DFT results

A Ga atom (bonded to 4 O and 1 H; to 5 O without the defect; 1.74 Å from the defect) at interstitial H (charge -1; as H on metal; nearest metals Zn at 1.7 Å, Ga at 1.7 Å, Zn at 2.5 Å, Ga at 2.9 Å and Ga at 3.1 Å) in amorphous gallium zinc oxide with an atomic Ga:Zn ratio of 5:1 was studied in HSE06 on r²SCAN geometries (remark: such values missed their lab check; a learned potential made the glass; usually not the lowest form at this charge), where its C_Q(⁷¹Ga) equals -25.7 MHz.